At the r2SCAN+D3(BJ)-ATM level, CaI₄Li₂ (C2/m, No. 12) shows a mean electron effective mass of 0.77 m_e.
At the PBEsol level, Be3CdZn2S6 (P3m1) shows a mean electron effective mass of 0.35 m_e.